compound & symmetry & system & functional & remark & result \\
\hline
Al$_5$B$_2$P$_2$As$_5$ & R3m & indium-on-aluminum substitution (site 2 of 5), 1 out of 15 & TPSS & - & calculated widest DOS gap near the Fermi level E$_F$ 0.275 eV; calculated energy separation between the highest filled and lowest empty states 0.275 eV \\
Hf2IrSi2 & P4/mbm & (100) surface, 6.2 Å film & r2SCAN+SOC & doubtful: it includes the strain energy of another functional's geometry & γ$_{surf}$ 2.2 J m-2 \\
ScGe & C2/c & - & HSE & - & D(E) averaged from about 0.4 eV below to about 0.4 eV above E$_F$ 0.390 states/eV per atom \\
MoReSn2S8 & P1 & In substituting for Sn (site 1 of 2), 1 in 6 & optB88-vdW & - & D(E) averaged from about 0.4 eV below to about 0.4 eV above E$_F$ 0.394 states/eV per atom \\
CuAgIrBr6 & R3 & - & r2SCAN+D3(BJ) & - & net magnetization 0.1 μ_B/atom \\
Zr$_5$Rh$_4$Cu intermetallic & P4/mmm & (110) facet, 4.6 Å thin film & GGA-PBEsol & - & γ$_{surf}$ 1.6 J m-2 \\
Zr3TiFe2As3 & Amm2 & - & GGA-PBEsol & - & excess enthalpy over a mechanical mixture of Amm2 Ti$_4$Fe$_2$As$_3$ and Amm2 Zr$_4$Fe$_2$As$_3$ -55.44 meV atom⁻¹; ν$_{VRH}$ 0.287; longitudinal acoustic velocity (polycrystalline average) 5.880 km s⁻¹; polycrystalline transverse sound velocity 3.215 km s⁻¹; elastic-constant Debye temperature T$_D$ 426.1 K \\
MgCdZn2Te4 & R3m & neutral Te vacancy (next to 3 Mg and 1 Zn), 32-atom cell & evGW@r2SCAN & - & calculated widest DOS gap near the Fermi level E$_F$ 1.757 eV; calculated energy separation between the highest filled and lowest empty states 1.757 eV \\